Computed values

formula	symmetry	case	functional	spin population summed over all Ge atoms [electrons]	spin population summed over all N atoms [electrons]	spin population summed over all O atoms [electrons]
rutile germania	P4₂/mnm	N-N pair (NO–NO), charge state -1, total spin 1/2, approximate point group C1	DD-PBE0 on HSE06 geometries	-0.02	0.93	0.09